DFT results

PBEsol predicts that Ge1 Nb1 Si3 Ti3 [Pm] has a lattice constant a of 4.407 Å, a lattice constant b of 3.580 Å and a lattice constant c of 7.534 Å.
PBE+D3(BJ) gives Bi incorporated on the Te sublattice (site 1 of 2) in Mo3 Se6 Te2 W1 [P3m1] (1/6 substitution) a lattice constant a of 3.324 Å, a lattice constant c of 26.09 Å, a mean distance from the doped site to its 3 nearest neighbours of 2.894 Å and a change in volume per atom of -0.093 %.
PBE+D3(BJ) predicts that La4 S3 Te3 [Cm] has a lattice constant a of 7.631 Å, a lattice constant b of 4.405 Å and a lattice constant c of 19.38 Å.
PBEsol gives Co incorporated on the Fe sublattice in collapsed tetragonal Ca122 (1/10 substitution) a lattice constant a of 3.926 Å, a lattice constant c of 10.24 Å, a mean distance from the doped site to its 4 nearest neighbours of 2.299 Å and a change in volume per atom of -0.110 %.
PBEsol predicts that Bi incorporated on the Te sublattice (2-fold site) in Cd1 Hg2 Te3 [C2] (16.7% Bi substitution) has a lattice constant a of 7.763 Å, a lattice constant b of 4.413 Å, a lattice constant c of 10.33 Å, a mean distance from the doped site to its 2 nearest neighbours of 2.844 Å and a change in volume per atom of -1.401 %.
PBEsol predicts that Co2 Hf1 Si2 [I4/mmm] has a lattice constant a of 3.689 Å and a lattice constant c of 9.523 Å.
PBE predicts that Pb incorporated on the Bi sublattice in wittichenite (Cu3BiS3) (1/4 substitution) has a lattice constant a of 6.899 Å, a lattice constant b of 7.837 Å, a lattice constant c of 10.24 Å, a mean distance from the doped site to its 3 nearest neighbours of 2.776 Å and a change in volume per atom of 0.051 %.
PBEsol predicts that Ga incorporated on the Ge sublattice in Ge3 N8 Si3 [P-6] (1/6 substitution) has a lattice constant a of 7.858 Å, a lattice constant c of 2.996 Å, a mean distance from the doped site to its 4 nearest neighbours of 1.882 Å and a change in volume per atom of 0.886 %.
r²SCAN gives Y substituting for Sr in SrPd2As2 [I4/mmm] (1 in 5) a lattice constant a of 4.366 Å, a lattice constant c of 10.30 Å, a mean distance from the doped site to its 16 nearest neighbours of 3.315 Å and a change in volume per atom of -1.447 %.
rev-vdW-DF2 gives 3R graphite (carbon) a lattice constant a of 2.466 Å and a mean distance to the nearest neighbour of 1.424 Å. In experiments on it, a = 2.461, c = 10.064 Å (graphite β, rhombohedral, 298 K).
PBEsol predicts that Cd substituting for Au in AuInTe2 [R3m] (1 in 7) has a lattice constant a of 4.579 Å, a lattice constant c of 21.93 Å, a mean distance from the doped site to its 4 nearest neighbours of 2.824 Å and a change in volume per atom of 1.495 %.
r²SCAN+D3(BJ) predicts that Sn incorporated on the Bi sublattice in Ag1 Bi1 Cl2 S1 [Cmcm] (1/6 substitution) has a lattice constant a of 4.001 Å, a lattice constant b of 13.33 Å, a lattice constant c of 8.822 Å, a mean distance from the doped site to its 8 nearest neighbours of 3.002 Å and a change in volume per atom of -0.864 %.